Computed values

r2SCAN on r2SCAN+rVV10 geometries run on Pca2_1 Hf0.5Zr0.5O2 (011) slab in vacuum (8 cation layers), P along c, Hf and Zr ordered on alternate planes, 3 NH substituted for as many O per 37 Å² on each face (remark: not checked against measurements; includes the effect of the field from its faces' net charge; the bare film is only metastable; it may have no barrier to the lower form; only metastable) finished: reaction energy relative to the bare film per O replaced by NH, with NH3 consumed and H2O released (negative if favorable) = 1.015 eV